According to harmonic transition-state theory on optB88-vdW//rev-vdW-DF2, H abstraction from the dmbd ligand, Ru(dmbd)(CO)₃* → Ru(CH₃C(CH)C(CH₂)CH₃)(CO)₃* + H*, on CO-covered Ru(101̄5) (5.9 nm⁻²) (1.69 nm² cell, dmbd: 2,3-dimethylbutadiene) (remark: the same calculation in rev-vdW-DF2 missed its lab check on clean surfaces' barriers; any barrier to entering the layer is left out; may be too fast, as any rise to the separated fragments isn't counted) has a log10 of the reaction probability per collision from the gas (300 °C, if the layer doesn't block it) of 0.0.